Task: estimate the DFT-PBEsol result for BaGa3AlThN6 (space group P1, No. 1).
Answer: density 6.86 g/cm³

Q: What does DFT (r2SCAN) give for Na2ZnPbSn4 (space group P1)?
A: The density is 5.66 g/cm³, the energy above competing phases is 24 meV/atom, the cohesive energy is 2.58 eV/atom and the states at Fermi level is 0.02 per eV per atom.

Q: What does DFT (r2SCAN) give for Al6As4O15 (space group C2221)?
A: The density is 3.63 g/cm³ and the cohesive energy is 5.49 eV/atom.

Task: estimate the DFT (r2SCAN) result for HgZn2PdO4 (space group P2/m).
Answer: density 6.51 g/cm³, energy above competing phases 123 meV/atom and cohesive energy 3.30 eV/atom

Q: What does DFT (r2SCAN) give for BiRuF6 (space group R-3, No. 148)?
A: The density is 5.83 g/cm³, the energy above competing phases is 69 meV/atom and the cohesive energy is 3.90 eV/atom.

Q: What does r2SCAN+U give for Gd3Ni2TaO9 (space group P2_1/c, No. 14)?
A: The density is 8.54 g/cm³ and the energy above competing phases is 24 meV/atom.

Q: What does r2SCAN+rVV10 give for ZnSi7As2 (space group I-4m2, No. 119)?
A: The density is 3.33 g/cm³, the energy above competing phases is 24 meV/atom and the cohesive energy is 4.24 eV/atom.

Q: What does DFT (r2SCAN) give for PdCu3Zn4 (space group I4/mmm, No. 139)?
A: The density is 9.00 g/cm³, the energy above competing phases is 11 meV/atom, the cohesive energy is 2.93 eV/atom and the states at Fermi level is 0.24 per eV per atom.

Task: estimate the r2SCAN+rVV10 result for Mg3CdS4 (space group R-3m, No. 166).
Answer: density 3.60 g/cm³, energy above competing phases 24 meV/atom and cohesive energy 3.83 eV/atom

Task: estimate the DFT (r2SCAN) result for MoTcB4 (space group Pmmn).
Answer: density 7.10 g/cm³, energy above competing phases 57 meV/atom, cohesive energy 6.51 eV/atom and states at Fermi level 0.25 per eV per atom

Q: What does DFT (r2SCAN) give for KHf4N5 (space group R-3m, No. 166)?
A: The density is 10.57 g/cm³, the energy above competing phases is 23 meV/atom, the cohesive energy is 6.73 eV/atom and the states at Fermi level is 0.15 per eV per atom.

Q: What does r2SCAN+rVV10 give for Na3TlF6 (space group R3, No. 146)?
A: The density is 4.62 g/cm³, the energy above competing phases is 14 meV/atom and the cohesive energy is 3.74 eV/atom.

Task: estimate the DFT (r2SCAN) result for BaSrV2O6 (space group P4/mmm, No. 123).
Answer: density 5.97 g/cm³, energy above competing phases 41 meV/atom, cohesive energy 6.02 eV/atom and states at Fermi level 0.29 per eV per atom

Task: estimate the DFT (r2SCAN) result for V6GaSi (space group Pm-3, No. 200).
Answer: density 6.39 g/cm³, energy above competing phases 27 meV/atom, cohesive energy 4.81 eV/atom and states at Fermi level 1.01 per eV per atom

Task: estimate the DFT (r2SCAN) result for KGaO2 (space group Pbca).
Answer: density 3.88 g/cm³, energy above competing phases -126 meV/atom and cohesive energy 4.36 eV/atom
In the lab, KGaO2 (Pbca) shows a density of 3.78 g/cm³.

Task: estimate the DFT (r2SCAN) result for Lu2Sc4SiS5 (space group Cm).
Answer: density 5.27 g/cm³, energy above competing phases 12 meV/atom, cohesive energy 5.60 eV/atom and states at Fermi level 0.40 per eV per atom

Q: What does DFT (r2SCAN) give for LiSc2O3 (space group I4/mmm, No. 139)?
A: The density is 3.91 g/cm³, the energy above competing phases is 57 meV/atom, the cohesive energy is 6.21 eV/atom and the states at Fermi level is 0.22 per eV per atom.

Task: estimate the r2SCAN+U result for Pb2MnO4 (space group P-42_1c, No. 114).
Answer: density 8.28 g/cm³ and energy above competing phases 4 meV/atom

Q: What does DFT (r2SCAN) give for Sr2OI2 (space group Ibam, No. 72)?
A: The density is 4.59 g/cm³, the energy above competing phases is -18 meV/atom and the cohesive energy is 4.19 eV/atom.

Q: What does HSEsol give for WAlAs (space group Fdd2)?
A: The density is 10.93 g/cm³ and the energy above competing phases is 336 meV/atom.

Q: What does DFT (r2SCAN) give for ZnSi6P2 (space group I4_1/amd, No. 141)?
A: The density is 2.78 g/cm³, the energy above competing phases is 39 meV/atom and the cohesive energy is 4.17 eV/atom.

Q: What does r2SCAN+D4 give for Li4Ag2Te3 (space group P-3m1, No. 164)?
A: The density is 4.98 g/cm³.

Q: What does DFT (r2SCAN) give for Nb3Bi2 (space group R-3m)?
A: The density is 10.31 g/cm³, the energy above competing phases is 82 meV/atom, the cohesive energy is 4.76 eV/atom and the states at Fermi level is 0.81 per eV per atom.

Q: What does hybrid DFT (HSE06) give for Y4Si3 (space group I-43d, No. 220)?
A: The density is 4.31 g/cm³ and the energy above competing phases is 15 meV/atom.